First-principles data

Crystal; Space group; System; Theory; Remark; Substitution energy E_sub [eV]
corundum-type indium(III) sulfide; -; Pt_{In}, 1 of 12 replaced; DFT (PBEsol); -; 1.32
anti-CdI2-type tantalum hemicarbide; -; Rh_{Ta}, 1 of 18 replaced; DFT-LDA; doubtful: it includes the strain energy of another functional's geometry; 1.70
Ca3Pt2Ga4; C2/m; Au substituting for Pt, 1 in 6; DFT (PBEsol); -; 0.54
tetragonal Ni6SiSb; P4/mmm; Ge_{Sb}, 1 of 4 replaced; r2SCAN+SOC; doubtful: it includes the strain energy of another functional's geometry; -0.70